Calculated properties

| Crystal | Symmetry | Method | Result |
|---|---|---|---|
| Pd1 Y1 Zn4 | F$\bar{4}$3m | DFT (r2SCAN) | average Bader volume of Y 14.8 Å3; average Bader volume of Pd 21.2 Å3; average Bader volume of Zn 15.2 Å3 |
| cubic Cs$_3$Sb | - | r2SCAN+rVV10 | average Bader volume of Cs 40.1 Å3; average Bader volume of Sb 67.2 Å3 |
| Cs1 F4 Pb1 Tl1 | I4mm | DFT (r2SCAN) | average Bader volume of Cs 37.8 Å3; average Bader volume of Tl 33.2 Å3; average Bader volume of Pb 20.8 Å3; average Bader volume of F 17.7 Å3 |
| Cs1 F12 K4 Pd3 | Im$\bar{3}$ | DFT (r2SCAN) | average Bader volume of Cs 37.3 Å3; average Bader volume of K 19.0 Å3; average Bader volume of Pd 19.5 Å3; average Bader volume of F 16.6 Å3 |
| Cr4Rh2Ir3 | C2/m | DFT (r2SCAN) | average Bader volume of Cr 9.8 Å3; average Bader volume of Rh 15.4 Å3; average Bader volume of Ir 17.6 Å3 |
| Ga2 La1 Zn1 | Cmcm | DFT (r2SCAN) | average Bader volume of La 22.7 Å3; average Bader volume of Zn 18.5 Å3; average Bader volume of Ga 21.3 Å3 |
| K1 Mn1 S3 U1 | Cmcm | DFT (r2SCAN) | average Bader volume of K 22.0 Å3; average Bader volume of Mn 13.2 Å3; average Bader volume of U 20.5 Å3; average Bader volume of S 32.3 Å3 |
| Al5 Sn1 Sr5 | P$\bar{6}$m2 | DFT (r2SCAN) | average Bader volume of Sr 22.3 Å3; average Bader volume of Al 28.9 Å3; average Bader volume of Sn 62.0 Å3 |